DFT results

Within revPBE, InGa in R-3m is found to have a formation energy of 0.04 eV/atom. Within DFT-LDA, As2OSe2 in P4/nmm is found to have a formation energy of -0.34 eV/atom. BaSrRu2O6 in Imm2 was studied in DFT (PBEsol), where its formation energy equals -1.86 eV/atom. YScInN3 in Cmcm was studied in RPBE (remark: doubtful: it includes the strain energy of another functional's geometry), where its formation energy equals -0.89 eV/atom. Within SCAN, Pb4SeTe3 in C2/m (remark: doubtful: it includes the strain energy of another functional's geometry) is found to have a formation energy of -0.45 eV/atom. Within PBEsol+D3(BJ), GaIn5P3As3 in P3m1 is found to have a formation energy of -0.15 eV/atom. Al3PAsSb in Cm was studied in PBE+D3(BJ), where its formation energy equals -0.33 eV/atom. Ba2SbTaO6 in P4/mmm was studied in SevenNet-0 (machine-learned potential), where its formation energy equals -2.51 eV/atom.